Relaxed structures from a DFT study of the gas-phase protolysis MoO(CH3O)Cl3 + CH3OH → MoO(CH3O)2Cl2 + HCl

They can include metastable forms and fragments. Learned potentials proposed many of the starting structures.

The reactants' complex (2 C, 3 Cl, 7 H, 1 Mo and 3 O atoms, singlet), relaxed in ωB97X-D3(BJ):
16
pbc="F F F"
Mo 0.507 -0.431 1.49
C -0.726 -2.052 -0.76
H -0.736 -3.136 -0.943
H -0.296 -1.515 -1.619
H -1.75 -1.686 -0.576
O 0.046 -1.803 0.393
Cl -1.797 -0.197 1.904
Cl 2.505 -0.079 0.406
Cl 0.664 1.723 2.332
O 1.001 -1.249 2.818
C 0.376 1.899 -1.109
H 1.186 1.424 -1.674
H -0.299 2.423 -1.804
H 0.805 2.607 -0.384
O -0.339 0.854 -0.433
H -1.146 1.217 -0.042
